Relaxed structures from a DFT study of Fe on Ga's site at the Sb core of the 30° Shockley partial in GaSb (F-43m)

They can include metastable forms and reference structures, such as a clean host or a free molecule. Learned potentials proposed many of the starting structures, and made any amorphous part.

The defect in the dipole's cell (FeGa287Sb288, charge +1, net moment 4 μB), relaxed in r2SCAN:
576
Lattice="23.1983 -21.2788 1.0439 21.9976 21.2788 -0.9209 0 0 17.3492" pbc="T T T"
Sb 13.514 10.174 -0.399
Ga 16.037 11.047 -0.259
Ga 31.074 11.068 -0.31
Sb 18.591 6.624 -0.211
Sb 26.126 6.623 -0.17
Ga 21.101 7.501 -0.173
Ga 28.622 7.504 -0.223
Sb 21.079 10.161 -0.187
Sb 28.59 10.156 -0.229
Ga 23.585 11.042 -0.179
Sb 16.069 13.714 -0.226
Ga 18.59 14.592 -0.153
Ga 26.09 14.587 -0.167
Ga 26.198 3.969 -0.109
Sb 23.59 13.701 -0.139
Sb 26.121 17.244 -0.083
Sb 18.66 17.253 -0.057
Ga 23.827 0.429 0.048
Ga 21.18 18.153 -0.032
Sb 13.951 -0.517 0.081
Ga 16.396 0.408 0.052
Ga 14.049 -3.141 0.339
Ga 29.07 -3.096 0.263
Sb 34.23 -3.879 0.432
Ga 11.608 -6.816 0.51
Ga 34.213 -6.566 0.531
Sb 11.63 -4.206 0.523
Sb 9.078 -7.58 0.644
Ga 6.609 -3.127 0.778
Ga 36.774 -3.04 0.927
Sb 6.639 -0.454 0.956
Ga 4.209 0.482 1.056
Sb 44.599 -0.458 1.186
Ga 42.122 0.445 1.255
Sb 4.568 3.122 1.304
Sb 36.938 -0.396 1.417
Ga 7.129 3.985 1.364
Sb 7.183 6.647 1.474
Ga 37.32 4.056 1.628
Sb 37.358 6.694 1.668
Ga 9.722 7.492 1.675
Ga 12.256 11.092 1.743
Sb 12.351 3.015 1.795
Sb 34.835 3.217 1.831
Sb 14.802 6.621 1.845
Ga 32.362 7.566 1.804
Sb 32.342 10.204 1.83
Ga 14.851 3.955 1.922
Sb 29.887 6.635 1.936
Ga 17.317 7.505 1.942
Sb 17.305 10.169 1.923
Ga 27.336 11.035 1.948
Sb 10.348 -0.682 2.037
Ga 29.949 3.979 2.006
Sb 22.365 6.621 2.005
Ga 24.867 7.5 1.999
Sb 24.837 10.156 1.987
Ga 19.819 11.046 1.979
Sb 19.837 13.709 2.021
Sb 27.329 13.687 1.983
Ga 22.347 14.593 2.039
Sb 32.524 -0.437 2.13
Sb 19.928 3.085 2.052
Sb 27.462 3.089 2.062
Ga 22.431 3.964 2.069
Sb 22.402 17.253 2.134
Ga 24.908 18.152 2.111
Sb 25.133 -0.453 2.207
Ga 12.741 0.399 2.235
Ga 20.084 0.434 2.235
Ga 27.625 0.434 2.165
Ga 22.768 -17.266 2.349
Sb 17.598 -0.456 2.273
Sb 20.265 -18.167 2.389
Sb 22.839 -14.61 2.436
Ga 25.351 -13.725 2.441
Ga 22.836 -6.641 2.443
Sb 22.773 -3.986 2.37
Ga 17.754 -3.108 2.402
Ga 25.276 -3.107 2.373
Ga 17.853 -13.708 2.502
Sb 17.858 -11.058 2.53
Sb 25.375 -11.066 2.476
Ga 20.357 -10.177 2.48
Ga 27.891 -10.187 2.518
Sb 20.334 -7.523 2.461
Sb 27.882 -7.527 2.492
Sb 15.279 -4.026 2.501
Sb 30.356 -3.979 2.475
Ga 32.866 -3.055 2.529
Ga 15.321 -6.672 2.551
Ga 30.398 -6.64 2.572
Ga 10.338 -3.265 2.632
Sb 32.943 -11.103 2.676
Ga 12.851 -10.219 2.67
Sb 12.835 -7.578 2.7
Sb 35.477 -7.505 2.733
Ga 34.812 0.705 2.669
Ga 7.824 -6.715 2.83
Sb 7.84 -4.075 2.893
Ga 38.009 -6.659 2.975
Ga 8.108 0.445 3.015
Sb 38.066 -3.995 3.071
Ga 40.612 -3.13 3.162
Sb 3.044 -0.458 3.228
Ga 0.574 0.456 3.294
Sb 40.89 -0.474 3.408
Ga 38.422 0.392 3.518
Sb 8.429 3.066 3.525
Sb 38.541 3.084 3.743
Ga 11.005 3.869 3.892
Sb 10.994 6.564 3.877
Ga 36.115 7.56 3.856
Sb 13.515 10.173 3.939
Ga 33.63 4.17 3.991
Sb 33.592 6.777 3.985
Ga 13.512 7.491 3.988
Ga 31.094 11.056 4.025
Sb 16.141 3.081 4.141
Sb 18.59 6.624 4.129
Ga 28.633 7.517 4.111
Sb 21.081 10.163 4.15
Sb 28.597 10.168 4.107
Ga 16.035 11.054 4.08
Sb 16.058 13.723 4.116
Sb 23.708 3.086 4.248
Sb 31.211 3.091 4.159
Ga 18.654 3.964 4.203
Ga 26.201 3.968 4.225
Sb 26.137 6.625 4.164
Ga 21.1 7.503 4.166
Ga 23.588 11.046 4.158
Sb 23.601 13.707 4.196
Ga 18.58 14.593 4.192
Ga 26.106 14.594 4.168
Sb 26.158 17.254 4.249
Ga 31.281 0.409 4.309
Sb 18.64 17.254 4.295
Ga 21.157 18.151 4.314
Sb 21.392 -0.452 4.389
Sb 28.81 -0.454 4.388
Ga 16.291 0.434 4.419
Ga 23.878 0.433 4.368
Sb 24 -18.16 4.515
Ga 26.524 -17.26 4.523
Ga 21.514 -3.105 4.531
Sb 13.792 -0.482 4.534
Ga 19.022 -17.272 4.574
Sb 26.6 -14.603 4.615
Ga 21.588 -13.724 4.612
Sb 21.606 -11.066 4.646
Ga 24.112 -10.183 4.64
Sb 24.095 -7.526 4.621
Ga 19.081 -6.647 4.634
Ga 26.605 -6.65 4.646
Sb 19.023 -3.994 4.566
Sb 26.548 -3.993 4.565
Ga 29.055 -3.1 4.606
Sb 19.088 -14.614 4.654
Ga 29.126 -13.726 4.676
Sb 29.161 -11.06 4.7
Ga 16.611 -10.187 4.713
Sb 16.59 -7.541 4.703
Ga 14.014 -3.128 4.655
Sb 14.122 -11.086 4.805
Ga 31.687 -10.181 4.818
Sb 31.701 -7.503 4.764
Sb 34.249 -3.882 4.765
Ga 11.553 -6.652 4.858
Ga 34.221 -6.569 4.864
Sb 11.525 -3.986 4.876
Sb 9.074 -7.575 4.982
Ga 6.671 -3.144 5.107
Ga 36.817 -3.084 5.244
Sb 6.909 -0.477 5.226
Ga 34.899 0.699 5.183
Ga 4.415 0.454 5.345
Sb 44.509 -0.459 5.561
Ga 42.03 0.448 5.645
Sb 4.597 3.112 5.631
Sb 37.183 -0.466 5.701
Ga 7.143 3.98 5.688
Sb 7.193 6.645 5.8
Ga 37.345 4.06 5.924
Sb 37.368 6.697 6.004
Ga 9.728 7.494 6.007
Sb 34.876 3.197 6.083
Ga 12.256 11.095 6.08
Sb 12.317 3.021 6.169
Sb 14.794 6.613 6.191
Ga 32.356 7.576 6.188
Sb 32.342 10.212 6.19
Ga 14.843 3.943 6.278
Ga 29.94 3.985 6.305
Sb 22.372 6.624 6.34
Sb 29.881 6.64 6.276
Ga 17.313 7.499 6.282
Ga 24.873 7.502 6.331
Sb 17.304 10.164 6.257
Sb 24.839 10.157 6.323
Ga 19.82 11.042 6.315
Ga 27.338 11.033 6.287
Sb 27.327 13.685 6.327
Sb 32.747 -0.381 6.412
Sb 19.943 3.09 6.391
Sb 27.456 3.089 6.403
Ga 22.443 3.968 6.406
Sb 19.843 13.704 6.353
Ga 22.352 14.593 6.371
Ga 24.92 18.157 6.434
Ga 20.125 0.438 6.533
Ga 27.578 0.434 6.547
Sb 22.413 17.253 6.459
Sb 17.647 -0.456 6.552
Sb 25.099 -0.456 6.572
Sb 20.249 -18.165 6.733
Ga 22.756 -17.264 6.692
Sb 22.772 -3.988 6.715
Ga 17.76 -3.11 6.723
Ga 25.273 -3.109 6.715
Sb 22.833 -14.607 6.776
Ga 17.86 -13.707 6.837
Ga 25.344 -13.716 6.782
Sb 25.376 -11.057 6.813
Ga 20.359 -10.177 6.821
Sb 20.333 -7.523 6.807
Sb 27.892 -7.515 6.828
Ga 22.834 -6.644 6.785
Sb 15.278 -4.013 6.812
Sb 30.38 -3.956 6.805
Ga 32.895 -3.017 6.85
Ga 12.576 0.417 6.752
Sb 17.862 -11.058 6.874
Ga 27.893 -10.177 6.857
Ga 15.326 -6.665 6.871
Ga 30.411 -6.622 6.903
Sb 32.945 -11.102 7.011
Ga 12.854 -10.223 6.973
Sb 12.842 -7.583 6.97
Sb 35.472 -7.503 7.075
Ga 7.822 -6.721 7.174
Ga 10.313 -3.256 7.153
Ga 38.001 -6.655 7.327
Sb 7.821 -4.082 7.266
Sb 38.046 -3.989 7.439
Ga 40.587 -3.118 7.514
Sb 3.108 -0.451 7.489
Ga 7.945 0.478 7.509
Ga 0.632 0.457 7.571
Sb 10.299 -0.664 7.761
Sb 40.766 -0.453 7.806
Sb 8.395 3.092 7.883
Ga 38.278 0.481 7.955
Sb 38.512 3.14 8.094
Sb 10.983 6.581 8.22
Ga 36.113 7.567 8.192
Ga 10.984 3.892 8.262
Ga 33.645 4.01 8.304
Sb 33.628 6.667 8.312
Ga 13.508 7.498 8.33
Sb 13.515 10.178 8.276
Sb 28.593 10.159 8.446
Ga 16.039 11.049 8.416
Ga 31.077 11.07 8.365
Sb 16.069 13.716 8.449
Sb 16.165 3.085 8.484
Sb 31.178 3.121 8.485
Ga 18.667 3.978 8.539
Sb 18.6 6.635 8.466
Sb 26.128 6.626 8.505
Ga 21.11 7.508 8.502
Ga 28.624 7.506 8.452
Sb 21.083 10.167 8.488
Ga 23.589 11.046 8.496
Sb 23.593 13.705 8.536
Ga 18.591 14.593 8.522
Ga 26.094 14.59 8.508
Ga 31.408 0.477 8.556
Sb 23.707 3.085 8.59
Ga 26.2 3.971 8.565
Sb 26.125 17.247 8.591
Sb 18.66 17.254 8.618
Ga 21.181 18.153 8.643
Sb 21.346 -0.45 8.741
Sb 28.914 -0.445 8.687
Ga 16.465 0.446 8.725
Ga 23.833 0.431 8.721
Sb 24.012 -18.159 8.842
Ga 26.534 -17.262 8.848
Sb 14.02 -0.477 8.817
Ga 19.018 -17.269 8.921
Sb 26.605 -14.605 8.943
Sb 19.007 -3.988 8.905
Sb 26.559 -3.984 8.901
Ga 21.501 -3.104 8.869
Ga 29.071 -3.096 8.938
Sb 19.085 -14.611 8.996
Ga 21.586 -13.723 8.954
Ga 29.132 -13.733 9.007
Sb 21.61 -11.065 8.985
Sb 29.162 -11.065 9.034
Ga 24.117 -10.18 8.98
Sb 16.571 -7.53 9.043
Sb 24.103 -7.522 8.959
Ga 19.067 -6.643 8.973
Ga 26.614 -6.643 8.982
Ga 14.044 -3.14 8.991
Sb 14.1 -11.063 9.145
Ga 16.598 -10.183 9.05
Ga 31.684 -10.176 9.15
Sb 31.694 -7.499 9.101
Sb 34.229 -3.878 9.106
Ga 11.615 -6.819 9.187
Ga 34.213 -6.565 9.204
Sb 11.631 -4.206 9.201
Sb 9.082 -7.577 9.319
Ga 6.615 -3.126 9.453
Ga 36.774 -3.04 9.602
Sb 6.662 -0.449 9.623
Ga 4.224 0.482 9.727
Sb 44.598 -0.458 9.862
Ga 42.121 0.445 9.931
Sb 4.57 3.125 9.978
Ga 7.127 3.99 10.048
Sb 36.937 -0.396 10.092
Sb 7.182 6.654 10.147
Ga 37.319 4.055 10.304
Sb 37.359 6.694 10.344
Ga 9.716 7.515 10.346
Ga 12.257 11.098 10.417
Sb 12.355 3.043 10.494
Sb 34.835 3.217 10.507
Sb 14.808 6.633 10.524
Ga 32.363 7.569 10.479
Sb 32.344 10.208 10.507
Ga 14.862 3.97 10.614
Sb 29.888 6.638 10.612
Ga 17.323 7.513 10.62
Sb 17.309 10.175 10.598
Ga 27.341 11.04 10.623
Sb 10.39 -0.663 10.692
Sb 19.938 3.091 10.734
Sb 27.463 3.09 10.738
Ga 22.439 3.969 10.746
Ga 29.949 3.981 10.681
Sb 22.37 6.626 10.681
Ga 24.872 7.505 10.674
Sb 24.841 10.16 10.662
Ga 19.823 11.051 10.654
Sb 19.84 13.712 10.695
Sb 27.335 13.693 10.658
Ga 22.35 14.596 10.714
Sb 32.524 -0.437 10.805
Ga 27.625 0.435 10.841
Sb 22.405 17.255 10.808
Ga 24.912 18.154 10.786
Sb 25.133 -0.452 10.883
Ga 20.101 0.44 10.908
Ga 22.768 -17.265 11.024
Sb 22.774 -3.985 11.046
Ga 25.277 -3.106 11.048
Sb 17.62 -0.448 10.953
Ga 12.774 0.437 10.953
Sb 20.265 -18.167 11.064
Sb 22.84 -14.61 11.112
Ga 25.351 -13.724 11.117
Sb 20.335 -7.522 11.138
Ga 22.837 -6.641 11.118
Sb 30.356 -3.979 11.15
Ga 17.756 -3.102 11.072
Ga 17.853 -13.708 11.178
Sb 17.86 -11.058 11.206
Sb 25.376 -11.065 11.151
Ga 20.358 -10.176 11.155
Ga 27.892 -10.186 11.194
Sb 27.883 -7.526 11.167
Ga 15.317 -6.651 11.222
Ga 30.398 -6.639 11.246
Sb 15.272 -3.996 11.175
Ga 32.866 -3.055 11.203
Sb 32.94 -11.087 11.345
Ga 12.853 -10.211 11.347
Ga 10.349 -3.249 11.313
Ga 34.811 0.705 11.344
Sb 12.836 -7.568 11.383
Sb 35.478 -7.501 11.407
Ga 7.831 -6.707 11.506
Ga 38.009 -6.656 11.65
Sb 7.85 -4.065 11.568
Sb 38.067 -3.993 11.745
Ga 8.13 0.46 11.682
Ga 40.613 -3.129 11.837
Sb 3.056 -0.456 11.899
Ga 0.583 0.456 11.966
Sb 40.889 -0.474 12.083
Ga 38.421 0.392 12.193
Sb 8.442 3.082 12.197
Sb 38.541 3.084 12.418
Sb 10.989 6.6 12.537
Ga 36.115 7.562 12.531
Ga 11.01 3.922 12.586
Sb 13.517 10.183 12.613
Ga 33.63 4.171 12.666
Sb 33.593 6.779 12.66
Ga 13.513 7.504 12.665
Ga 31.097 11.065 12.7
Sb 16.145 3.084 12.824
Sb 31.211 3.092 12.834
Sb 18.594 6.629 12.805
Sb 26.139 6.627 12.84
Ga 21.103 7.507 12.841
Ga 28.634 7.521 12.786
Sb 21.084 10.167 12.825
Sb 28.6 10.173 12.782
Ga 23.59 11.049 12.833
Ga 16.037 11.059 12.755
Sb 16.06 13.728 12.791
Ga 26.108 14.597 12.843
Sb 23.71 3.088 12.926
Ga 18.654 3.97 12.881
Ga 26.202 3.97 12.901
Sb 23.604 13.71 12.871
Ga 18.582 14.595 12.866
Sb 26.163 17.258 12.924
Ga 23.877 0.434 13.045
Ga 31.281 0.409 12.985
Sb 18.642 17.256 12.969
Ga 21.159 18.152 12.988
Sb 28.81 -0.454 13.064
Sb 21.39 -0.449 13.069
Ga 16.283 0.429 13.079
Sb 24.002 -18.159 13.189
Ga 19.023 -17.272 13.249
Ga 26.525 -17.26 13.199
Sb 19.018 -3.989 13.241
Sb 26.548 -3.993 13.241
Ga 21.51 -3.103 13.204
Sb 19.089 -14.614 13.329
Sb 26.602 -14.603 13.29
Ga 21.589 -13.724 13.287
Sb 21.606 -11.065 13.321
Ga 24.113 -10.183 13.316
Sb 24.095 -7.525 13.297
Ga 19.08 -6.642 13.307
Ga 26.606 -6.65 13.321
Ga 14.017 -3.069 13.332
Ga 29.055 -3.1 13.282
Sb 13.784 -0.418 13.265
Ga 29.128 -13.726 13.354
Sb 29.162 -11.06 13.376
Ga 16.609 -10.179 13.384
Sb 16.586 -7.53 13.373
Sb 31.701 -7.5 13.44
Sb 34.249 -3.881 13.44
Sb 14.122 -11.083 13.48
Ga 31.687 -10.178 13.494
Ga 11.553 -6.62 13.536
Ga 34.222 -6.567 13.539
Sb 11.531 -3.948 13.568
Sb 9.079 -7.564 13.658
Ga 6.677 -3.137 13.783
Ga 36.817 -3.083 13.919
Sb 6.929 -0.473 13.899
Ga 34.899 0.7 13.858
Ga 4.43 0.453 14.017
Sb 44.512 -0.458 14.232
Ga 42.033 0.449 14.318
Sb 4.6 3.112 14.305
Sb 37.183 -0.466 14.376
Ga 7.147 3.974 14.368
Sb 7.197 6.641 14.475
Ga 37.346 4.061 14.598
Sb 37.368 6.698 14.677
Ga 9.729 7.498 14.684
Sb 12.292 2.992 14.781
Sb 34.876 3.198 14.757
Ga 12.256 11.096 14.756
Ga 14.799 3.939 14.94
Sb 14.792 6.612 14.861
Ga 32.356 7.577 14.862
Sb 17.304 10.166 14.932
Sb 32.341 10.214 14.864
Ga 29.94 3.985 14.98
Sb 22.37 6.624 15.015
Sb 29.881 6.641 14.95
Ga 17.309 7.501 14.956
Ga 24.872 7.502 15.006
Sb 24.839 10.157 14.997
Ga 19.819 11.043 14.99
Ga 27.338 11.036 14.962
Sb 19.843 13.705 15.028
Sb 27.328 13.688 15.002
Ga 22.352 14.594 15.046
Sb 32.747 -0.381 15.087
Sb 19.938 3.088 15.068
Sb 27.456 3.089 15.078
Ga 22.438 3.967 15.082
Sb 22.414 17.254 15.134
Ga 24.921 18.158 15.108
Sb 17.63 -0.452 15.23
Sb 25.097 -0.456 15.249
Ga 20.11 0.436 15.211
Ga 27.576 0.434 15.223
Sb 20.25 -18.165 15.407
Ga 22.758 -17.264 15.367
Sb 22.769 -3.987 15.389
Ga 17.748 -3.104 15.396
Ga 25.27 -3.109 15.389
Fe 12.513 0.445 15.428
Sb 22.834 -14.607 15.451
Ga 17.86 -13.704 15.51
Ga 25.345 -13.716 15.457
Sb 17.86 -11.054 15.545
Sb 25.377 -11.058 15.488
Ga 20.359 -10.174 15.495
Ga 27.895 -10.178 15.533
Sb 20.331 -7.521 15.481
Sb 27.893 -7.515 15.504
Ga 15.322 -6.655 15.542
Ga 22.832 -6.642 15.46
Sb 15.267 -4.004 15.487
Sb 30.38 -3.957 15.481
Ga 32.895 -3.017 15.525
Ga 12.852 -10.215 15.646
Sb 12.839 -7.575 15.642
Ga 30.412 -6.623 15.58
Sb 32.944 -11.099 15.688
Sb 35.473 -7.502 15.75
Ga 7.823 -6.713 15.849
Ga 10.307 -3.201 15.848
Sb 7.827 -4.074 15.944
Ga 38.001 -6.654 16.002
Sb 38.046 -3.988 16.113
Ga 40.587 -3.117 16.188
Sb 3.111 -0.45 16.158
Ga 7.957 0.444 16.204
Ga 0.635 0.457 16.243
Sb 10.336 -0.615 16.47
Sb 40.768 -0.453 16.479
Ga 38.279 0.481 16.629
Sb 8.392 3.072 16.557
Sb 38.512 3.141 16.768
Ga 10.988 3.871 16.889
Sb 10.984 6.567 16.891
Ga 36.112 7.567 16.864
Ga 33.645 4.01 16.978
Sb 33.627 6.667 16.985
Ga 13.504 7.492 17
Sb 16.138 3.059 17.14
Ga 31.408 0.477 17.23
Sb 31.178 3.12 17.16
Ga 18.639 3.963 17.209
Sb 23.703 3.083 17.264
Sb 21.337 -0.451 17.417
Sb 28.915 -0.445 17.362
Sb 24.014 -18.16 17.516
Ga 26.536 -17.263 17.522
Ga 21.495 -3.104 17.543
Ga 19.019 -17.268 17.594
Sb 26.607 -14.606 17.617
Ga 21.586 -13.723 17.628
Sb 24.102 -7.522 17.633
Ga 19.064 -6.642 17.647
Sb 19.001 -3.987 17.577
Sb 26.558 -3.984 17.575
Sb 19.084 -14.61 17.669
Ga 29.135 -13.736 17.68
Sb 21.61 -11.064 17.659
Sb 29.163 -11.068 17.71
Ga 16.597 -10.183 17.722
Ga 24.116 -10.18 17.654
Sb 16.568 -7.531 17.712
Ga 26.613 -6.643 17.656
Sb 14.099 -11.063 17.816
Ga 31.686 -10.182 17.83
Sb 31.695 -7.503 17.779
